clean Mo(110), band of the umbrella of CH3 bonded to Mo and Si (mixed with the antisymmetric deformation of CH3 bonded to Mo and Si; 3 modes per cell) at the reacting site before the step Cl* + SiMe3* → SiMe3Cl (earlier: SiMe3Cl dissociates at its bond to Cl), slab model with a cell area of 1.1 nm² by DFT-PBEsol (remark: not checked against measurements) → integrated IR absorption intensity per cell, polarised along the surface normal 4.5 km/mol
V_O + 2H defect close to the Al2O3/Al0.25Ga0.75N(0001) interface, 0.8 Å from the Ga-face Al0.25Ga0.75N (0001) interface (interface 1) into the amorphous Al2O3 by DFT-r2SCAN (remark: one site in one model; a nearby site is lower; a lower state of another sort isn't counted; a lower structure may be missing; the passivant doesn't stay bonded at the defect; includes a wider rearrangement of the stack; its depth differs with its charge; not checked against measurements) → binding energy relative to 2 free H atoms (positive if bound), Fermi level at the VBM of Al0.25Ga0.75N 7.06 eV
amorphous In-Zn oxide (In:Zn = 5:1), O atom (bonded to 3 In and 1 Zn at 2.06 to 2.21 Å), defect-free, quenched sample 5 by LAK on r2SCAN geometries (remark: such values missed their lab check; a learned potential made the glass) → C_Q(¹⁷O) 2.54 MHz
gaseous AsH(OiPr)2⁺, doublet, cation of: diisopropoxyarsine by ωB97X-D3(BJ) → lowest Hirshfeld spin population on one isopropoxo ligand 0.19, highest Hirshfeld spin population on one isopropoxo ligand 0.21
cubic Cu (copper) in #225, bismuth as a solute on the (111) face, Bi_Cu substitution in the A-step edge row, unreconstructed (557) vicinal with 12.4 Å wide terraces, 1 Bi per 7.6 Å of step by DFT-PBEsol (remark: converged only to about 0.04 eV) → work function minus that of the bare surface -0.07 eV
AlN (aluminum nitride), phosphorus on the nitrogen site (PN), total magnetization (μB): 0 for q = +4, 1 for q = +3 by DD-r2SCAN (remark: it has rearranged away from the named sites; the same atoms are lower as another defect; an unsure charge correction) → E(3+/4+) - E_VBM 0.45 eV, E_CBM - E(3+/4+) 6.20 eV
monoclinic Al7BN8 in #8, manganese on the aluminum site (MnAl), chemically ordered alloy, 4b site, 4 N neighbors, mean bond length 1.90 Å by DD-RSH-CAM → distance between Mn and its nearest neighbor N in the 0 charge state 1.95 Å, Mn off-site displacement, q = 0 0.09 Å, distance between Mn and its nearest neighbor N in the -1 charge state 2.04 Å, Mn off-site displacement, q = -1 0.04 Å, distance between Mn and its nearest neighbor N in the -2 charge state 2.09 Å, Mn off-site displacement, q = -2 0.21 Å
clean NiAl(110), C atom (bonded to H and 2 C, and to Ni of the surface) of adsorbed MgCp2 (with a ligand detached from its metal), θ = 1.08 nm⁻² by RPBE ΔSCF on r2SCAN+rVV10 geometries (remark: its lab check passed, but had no case like this; partly dissociated, with a bond stretched by over 18%) → E_B(C 1s) (E_F = 0, calibrated to one experimental line) 284.04 eV
OH-terminated amorphous InGaZnO4 (6.9 OH nm⁻²), band of the symmetric C-H stretch of CH3 bonded to Al (2 modes per cell) at the reacting site before the step O-H* + O-AlMe2* → (O)2AlMe* + CH4 (earlier: AlMe3 monomer binds at O-H and loses Me as CH4), slab model with a cell area of 1.2 nm² by r2SCAN+rVV10 (remark: not checked against measurements; one small patch, and a learned potential made the glass; noisy force constants) → integrated IR absorption intensity per cell, polarised along the surface normal 5.6 km/mol
amorphous GaZnO_x (Ga/Zn = 1/5), Zn atom (bonded to 4 O; 3.53 Å from the defect) at an O vacancy holding two H (charge +2; as one H on metal and a hydroxyl; the missing O was bonded to 1 Ga and 3 Zn; nearest metals Ga at 1.7 Å, Zn at 2.1 Å, Zn at 2.1 Å, Zn at 2.3 Å and Zn at 3.4 Å) by LAK on r2SCAN geometries (remark: such values missed their lab check; a learned potential made the glass) → C_Q(⁶⁷Zn) 16.3 MHz
a free-standing (101) film of 8 cation layers cut from non-polar orthorhombic (Pbcn) HfO2, indexed on a 4.9 × 5.7 × 5.2 Å cell, with 2 H2O taken up on each face per 41 Å² cell by PBEsol on r2SCAN+rVV10 geometries (remark: the same calculation in r2SCAN+rVV10 missed its lab check; the bare film is only metastable) → E_ads per H2O on the clean slab (negative if exothermic) -1.633 eV
cubic BN (boron nitride) in #216, cobalt on the boron site (CoB), total magnetization (μB): 2 for q = 0, 3 for q = -1 by HSE06 + one-dimensional multiphonon theory (remark: from an extrapolated curve; other routes probably dominate; such values missed their lab check badly, and real capture can be far faster) → hole trapping cross-section at room temperature, direct multiphonon mechanism, trap charge -1 before capture 2.6e-19 cm², hole trapping cross-section at 150 K, direct multiphonon mechanism, trap charge -1 before capture 4.3e-19 cm², hole trapping cross-section at 450 K, direct multiphonon mechanism, trap charge -1 before capture 2.9e-19 cm², nonradiative hole capture coefficient at room temperature, direct multiphonon emission, for a centre initially in charge state -1 3e-12 cm³/s, apparent activation energy E_σ for hole capture at charge -1, from the cross-section near 300 K -0.01 eV
elementary step NH3* + F* → NH2* + HF* on Pt(111) by harmonic transition-state theory on RPBE//rev-vdW-DF2 (remark: a lower minimum lies just before the saddle) → base-10 logarithm of the per-site forward rate constant in s⁻¹ at 200 °C and unit coverages 8.8, base-10 logarithm of the per-site forward rate constant in s⁻¹ at 300 °C and unit coverages 9.4, base-10 logarithm of the per-site forward rate constant in s⁻¹ at 400 °C and unit coverages 9.9
reactant complex of the gas-phase protolysis Cu(P(CH3)3)(acac) + HCl → Cu(P(CH3)3)Cl + Hacac, singlet; Hacac: acetylacetone (enol), acac: acetylacetonate by ωB97M-V//ωB97X-D3(BJ) (remark: not checked against measurements) → H − H(separated reactants) at 298 K -56.7 kJ/mol
gaseous V(SH)2, name: bis(sulfanyl)vanadium by G0W0@ωB97X-D3(BJ)//ωB97X-D3(BJ) (remark: not checked against measurements) → binding energy of the occupied level numbered 7 from the HOMO, degenerate sets counted once 10.0 eV, binding energy of the occupied level numbered 8 from the HOMO, degenerate sets counted once 11.2 eV, binding energy of the occupied level numbered 9 from the HOMO, degenerate sets counted once 11.7 eV, binding energy of the occupied level numbered 10 from the HOMO, degenerate sets counted once 13.7 eV, binding energy of the occupied level numbered 11 from the HOMO, degenerate sets counted once 14.0 eV, binding energy of the occupied level numbered 12 from the HOMO, degenerate sets counted once 21.7 eV
hydrolytic Si–O bond cleavage in the tin silicate cluster SiF3-OSn(OH)3 with aqueous H3O⁺ as the acid, explicit solvation by 3 further H2O, 1 mol dm⁻³ etchant, associative mechanism as an alternative to the lowest route found by PBE0-D3(BJ)/SMD//B3LYP-D4 (remark: this method missed its lab check; the metal has fewer neighbors than in many solids, so may react far more easily than its film; the metal may hold too few waters; forms with a further bridge, which can be much lower, were left out) → largest free energy barrier at 25 °C measured from the reactants or any preceding minimum 43.0 kJ/mol
a-InGaZnO (In:Ga:Zn = 3:2:1), Ga atom (bonded to 4 O; 2.79 Å from the defect) at interstitial H (charge -1; as a hydroxyl; nearest metals Ga at 2.4 Å, In at 2.7 Å, Ga at 2.8 Å, Ga at 3.0 Å and Ga at 3.0 Å) by LAK on r2SCAN geometries (remark: such values missed their lab check; a learned potential made the glass; metals trap two of the electrons, and in HSE06 such forms are almost never as stable as charge +1; the sign means little, as η is near 1) → ⁷¹Ga quadrupolar coupling constant C_Q 12.5 MHz
aqueous Si-O scission with HF as the etching species (SiF3-OSiH3 cluster for SiO2), 4 extra explicit H2O, [etchant] = 1 M, associative pathway by LC-ωPBE-D3(BJ)/SMD//B3LYP-D4 (remark: this method missed its lab check) → product-complex free energy at 25 °C, referenced to the free reactants -2.3 kJ/mol
O vacancy near the interface of amorphous Al2O3 on single-layer WSe2, 5.8 Å deep in amorphous Al2O3 from interface 1, site coordinated to 4 Al, E_F = 0 measured from the VBM of 1L WSe2, molecular O2 reference by HISS (remark: one site in one model; an unsure charge correction; a lower structure may be missing; not checked against measurements) → E_f (q = +2) 2.43 eV
the reaction Cu(dmap)* + H* → Cu* + Hdmap* on Al/Cu-terminated θ-CuAl2(101), Hdmap: 1-dimethylamino-2-propanol, dmap: 1-dimethylamino-2-propoxide by RPBE//rev-vdW-DF2 (remark: the surface itself rearranges; only an estimate, as no saddle converged) → reaction barrier referenced to the separately adsorbed reactants 1.52 eV
amorphous GaZnO_x (Ga/Zn = 5/1), O atom (bonded to 2 Ga and 1 Zn; 3.60 Å from the defect) at interstitial H (charge -1; as a hydroxyl; nearest metals Zn at 2.5 Å, Ga at 2.5 Å, Zn at 2.6 Å, Ga at 2.8 Å and Ga at 3.0 Å) by LAK on r2SCAN geometries (remark: such values missed their lab check; a learned potential made the glass; metals trap two of the electrons) → C_Q(¹⁷O) 5.75 MHz
the reaction Ru(tmm)(CO)3* → Ru(CH2C(CH)CH2)(CO)3* + H* on Ru(10-15) precovered with 8.9 NH per nm², 1.69 nm² cell, tmm: trimethylenemethane by harmonic transition-state theory on RPBE//rev-vdW-DF2 (remark: may be too fast, as any rise to the separated fragments isn't counted; the reactant is unbound in this method, so this means little) → log10(k_1/s⁻¹), forward step, T = 200 °C 2.0, log10(k_1/s⁻¹), forward step, T = 300 °C 3.9, log10(k_1/s⁻¹), forward step, T = 400 °C 5.3
diamond (carbon), yttrium substitutional (YC), total magnetization (μB): 1 for q = +2, 0 for q = +1 by DD-r2SCAN (remark: may be a broken-symmetry spin state; the spin is unsure; such values missed their lab check) → lattice relaxation energy in charge state +2, starting from the relaxed structure of charge state +1 0.33 eV, Huang–Rhys factor for lattice relaxation after the charge-state change +1 → +2, evaluated in charge state +2 13, effective phonon energy at charge +2, +2/+1 configuration coordinate 24 meV, lattice relaxation energy in charge state +1, starting from the relaxed structure of charge state +2 0.29 eV, Huang–Rhys factor for lattice relaxation after the charge-state change +2 → +1, evaluated in charge state +1 12, effective phonon energy at charge +1, +2/+1 configuration coordinate 24 meV
cubic Al3Sc (scandium trialuminide) in #221, random distribution of interstitial boron, c = 12.0/100 per lattice site by r2SCAN on PBEsol geometries → DOS at E_F 0.34 states/(eV atom)
a-InGaZnO (In:Ga:Zn = 4:1:1), O atom (bonded to 4 In; 3.23 Å from the defect) at an O vacancy (charge 0; the missing O was bonded to 4 In; nearest metals In at 1.9 Å, In at 2.2 Å, In at 2.3 Å, In at 2.7 Å and In at 3.9 Å) by HSE06 on r2SCAN geometries (remark: such values missed their lab check; a learned potential made the glass) → C_Q(¹⁷O) 1.76 MHz
trigonal yttrium oxyfluoride, bromine on the oxygen site (BrO), chemical potentials referenced to the elemental phases by rev-vdW-DF2 with HSE06 band edges (remark: not converged with the cell's size; not checked against measurements) → E_form (E_F at midgap) 5.44 eV, energetically most favorable charge state, Fermi level halfway between VBM and CBM 1 e
acid dissociation [Sc(NO3)(H2O)5]²⁺ ⇌ [Sc(NO3)(OH)(H2O)4]⁺ + H⁺ in water, ligand, in any protonation state: nitrate by r2SCAN-D4/SMD//B3LYP-D4 with 12 explicit outer waters (remark: the same calculation in ωB97M-V/SMD missed its lab check; the method's mean absolute error on like measurements is 2.6 log units; a species may have a lower form) → −log₁₀ K_a (T = 25 °C) 3.2
quartz-type germania, cobalt hopping between interstitial positions, path: the lowest for long-range travel along one line, charge +2 by DFT-HSE06 (remark: a rival form or path lies close; the supercell may bias an open shell's anisotropy; not checked against measurements) → slope of migration energy vs. tensile biaxial strain in the (001) plane -9 meV/%, smallest signed change in migration barrier per unit tensile strain over all orientations, uniaxial stress along [100] -21 meV/%, max. dE_m/dε over orientations (uniaxial stress ∥ [100], tensile ε > 0) 29 meV/%
the reaction Ir(C2H4)2(Cp)* + O* → Ir(cyclo[CCHCHCHCH])(C2H4)2* + OH* on Ir(211) by r2SCAN+rVV10//rev-vdW-DF2 (remark: the same calculation in rev-vdW-DF2 missed its lab check; an adsorbate's ring lies on the surface, and has nearly left its metal; the barrier may be too low, as DFT didn't follow the whole path; the barrier may be far too high, as the path may not begin at the reactant's lowest pose) → reaction barrier referenced to the separately adsorbed reactants 2.16 eV
the reactant complex of the gas-phase reaction Al(CH3CH(CH3)O)(CH3)2 + SiF(OSiH3)3 → Al(CH3CH(CH3)O)(CH3)F + Si(CH3)(OSiH3)3, singlet; second reactant: a molecular model of a fluoride; surface modeled: silica by ωB97X-D3(BJ) → r(Al–C) of the scissile bond 1.95 Å, Mayer bond order of the reaction's scissile Al–C bond 1.15, r(Si–F) of the scissile bond 1.58 Å, Mayer bond order of the reaction's scissile Si–F bond 1.23, Al-F internuclear distance for the bond formed in going from reactants to products 4.20 Å, Mayer bond order for the aluminum–fluorine bond established in the course of the reaction 0.00
amorphous phase of Al3O3N, reaction Al-O + HCl → Al-Cl + H-O of one molecule with one Al-O bond, at one 1.72 Å bond picked as typical, with the attacked Al bonded to 3 O and 1 N, and the leaving O to 3 Al at angles of 109° and 144° to the bond, in the product by r2SCAN+rVV10 (remark: a learned potential made the glass; other bonds change too; the molecule falls apart with no barrier; the attacked bond doesn't fully break) → separation between the Al under attack and the departing O 1.80 Å, Al–Cl distance (attacked atom to the molecule's Cl) 2.34 Å, Cl(molecule)–H(transferred) distance 3.48 Å, internuclear distance r from the migrating H to the leaving-group O 0.98 Å
nitrogen on the oxygen site near the interface of a-HfO2 on a-InGaZn4O7, d = 4.0 Å from interface 2 into a-InGaZn4O7, first shell 1 Ga / 2 Zn by TASK (remark: one site in one model; a metastable level in HSE06; the glass itself may hold the carrier; includes a wider rearrangement of the stack; not converged with the cell's size; the same calculation in HSE06 missed its lab check) → thermodynamic charge-state transition energy (+4/+3) measured from the valence band top of amorphous InGaZn4O7 0.18 eV